Calculated properties

r2SCAN meta-GGA gives Li2WO4 (space group R-3) a rms displacement at 298 K (Li, c) of 0.116 Å, a rms displacement at 298 K (Li, perpendicular to c) of 0.127 Å, a rms displacement at 298 K (W, c) of 0.087 Å, a rms displacement at 298 K (W, perpendicular to c) of 0.099 Å, a rms displacement at 298 K (O, c) of 0.111 Å and a rms displacement at 298 K (O, perpendicular to c) of 0.125 Å.

r2SCAN+rVV10 predicts that HfGeTe (space group P4/nmm) has a rms displacement at 298 K (Hf, c) of 0.065 Å, a rms displacement at 298 K (Hf, perpendicular to c) of 0.066 Å, a rms displacement at 298 K (Ge, c) of 0.070 Å, a rms displacement at 298 K (Ge, perpendicular to c) of 0.076 Å, a rms displacement at 298 K (Te, c) of 0.071 Å and a rms displacement at 298 K (Te, perpendicular to c) of 0.067 Å.

r2SCAN meta-GGA gives GeB3 (space group Imma) a rms displacement at 298 K (Ge, a) of 0.072 Å, a rms displacement at 298 K (Ge, b) of 0.056 Å, a rms displacement at 298 K (Ge, c) of 0.062 Å, a rms displacement at 298 K (B, a) of 0.061 Å, a rms displacement at 298 K (B, b) of 0.061 Å and a rms displacement at 298 K (B, c) of 0.061 Å.

r2SCAN+U gives Mn2FeP3O12 (space group C2/c) a rms displacement at 298 K (P, a) of 0.075 Å, a rms displacement at 298 K (P, b) of 0.064 Å, a rms displacement at 298 K (P, c) of 0.077 Å, a rms displacement at 298 K (O, a) of 0.107 Å, a rms displacement at 298 K (O, b) of 0.104 Å and a rms displacement at 298 K (O, c) of 0.108 Å.

r2SCAN meta-GGA gives GaFe (space group R-3m) a rms displacement at 298 K (Fe, c) of 0.077 Å, a rms displacement at 298 K (Fe, perpendicular to c) of 0.077 Å, a rms displacement at 298 K (Ga, c) of 0.090 Å and a rms displacement at 298 K (Ga, perpendicular to c) of 0.091 Å.

r2SCAN meta-GGA gives Rh2Ni2TiHf2As4 (space group Pm) a rms displacement at 298 K (As, a) of 0.072 Å, a rms displacement at 298 K (As, b) of 0.070 Å and a rms displacement at 298 K (As, c) of 0.074 Å.

r2SCAN meta-GGA predicts that Aurivillius-phase W2Bi2O9 (space group Pbcn) has a rms displacement at 298 K (O, a) of 0.091 Å, a rms displacement at 298 K (O, b) of 0.091 Å and a rms displacement at 298 K (O, c) of 0.093 Å.

r2SCAN meta-GGA predicts that Cu5Si (space group Cmmm) has a rms displacement at 298 K (Cu, a) of 0.083 Å, a rms displacement at 298 K (Cu, b) of 0.085 Å, a rms displacement at 298 K (Cu, c) of 0.082 Å, a rms displacement at 298 K (Si, a) of 0.079 Å, a rms displacement at 298 K (Si, b) of 0.086 Å and a rms displacement at 298 K (Si, c) of 0.082 Å.